First-principles data

Y8CoIr3Pd2 in Pm by r²SCAN -> heat of formation -0.73 eV/atom
beta-cristobalite SiO2 in I-42d by HSE -> heat of formation -2.98 eV/atom [experiment: SiO2 (alpha quartz, P3121): formation enthalpy -910.94 kJ/mol]
monoclinic Rb4TeSSe4 in Cm by r²SCAN -> heat of formation -0.96 eV/atom
SnBi2As2S7 in Cm by r²SCAN (remark: doubtful: it includes the strain energy of another functional's geometry) -> heat of formation -0.25 eV/atom
orthorhombic Y2ScInN4 in Pmm2 by HSE -> heat of formation -1.33 eV/atom
monoclinic W2ReMo2S6Se4 in Cm by rev-vdW-DF2 -> heat of formation -0.73 eV/atom
tetragonal MoNi2Si2 in P4/mbm by rVV10 (remark: doubtful: it includes the strain energy of another functional's geometry) -> heat of formation -0.33 eV/atom
rhombohedral Au6InBi5 in R32 by HSE -> heat of formation -0.06 eV/atom
trigonal TaCo2NiSi5 in P3m1 by BLYP (remark: doubtful: it includes the strain energy of another functional's geometry) -> heat of formation -0.19 eV/atom
tetragonal Ti8Ta in I4/mmm by r2SCAN+D3(BJ)-ATM -> heat of formation 0.08 eV/atom
TiMoSe4 in C2/m, sheet, 1 layer by r2SCAN+D3(BJ) -> heat of formation -0.79 eV/atom
monoclinic SnSiGe2C in Cm by r2SCAN-L (remark: doubtful: it includes the strain energy of another functional's geometry) -> heat of formation 0.47 eV/atom
hexagonal ErCuPb in P6_3mc by GGA-PBEsol -> heat of formation -0.40 eV/atom
TlCdSbBr6 in P312 by r²SCAN -> heat of formation -0.99 eV/atom
orthorhombic LaPS in Pnma by optB88-vdW (remark: doubtful: it includes the strain energy of another functional's geometry) -> heat of formation -1.84 eV/atom
trigonal Pt7Ni2 in P-31m by r2SCAN+rVV10 (remark: doubtful: it includes the strain energy of another functional's geometry) -> heat of formation -0.08 eV/atom
SrGa4O7 in C2/c by HSE (remark: doubtful: it includes the strain energy of another functional's geometry) -> heat of formation -2.22 eV/atom
tetragonal FeAlGe in P4_2/mmc by TM (remark: doubtful: it includes the strain energy of another functional's geometry) -> heat of formation -0.16 eV/atom
trigonal BaGa2Ge2 in P-3m1 by TM (remark: doubtful: it includes the strain energy of another functional's geometry) -> heat of formation -0.35 eV/atom
ZrTa7Co2Ni2 in Cmm2 by MACE-MPA-0 (machine-learned potential) -> heat of formation -0.23 eV/atom
monoclinic Bi2TeSeS in C2/m by PET-MAD-S 1.6+D3(BJ) (machine-learned potential) -> heat of formation -0.43 eV/atom
hexagonal ScZrS3 in P-6c2 by mBEEF -> heat of formation -1.88 eV/atom
monoclinic Ni2AlP in P2_1/c by rev-vdW-DF2 (remark: doubtful: it includes the strain energy of another functional's geometry) -> heat of formation -0.57 eV/atom
Zn4SnPbTe8 in Amm2 by GGA-PBEsol -> heat of formation -0.22 eV/atom
tetragonal UNI in P4/nmm by r2SCAN+D3(BJ) -> heat of formation -1.75 eV/atom
tetragonal SrNi2Ga2 in I4/mmm by SevenNet-0 (machine-learned potential) -> heat of formation -0.41 eV/atom
monoclinic Mg2HgSe3 in Cc by GGA-PBEsol -> heat of formation -0.87 eV/atom
orthorhombic CaPbGeO4 in Fdd2 by HSE -> heat of formation -1.98 eV/atom
rhombohedral La8CoPd3 in R-3m by WC (remark: doubtful: it includes the strain energy of another functional's geometry) -> heat of formation -0.29 eV/atom
monoclinic La2Rh2In3 in C2/m by HSE (remark: doubtful: it includes the strain energy of another functional's geometry) -> heat of formation -0.81 eV/atom
hexagonal Ni5Cu in P-6m2 by HSE (remark: doubtful: it includes the strain energy of another functional's geometry) -> heat of formation -0.02 eV/atom
orthorhombic HfTiS4 in Imma by SG4 -> heat of formation -1.40 eV/atom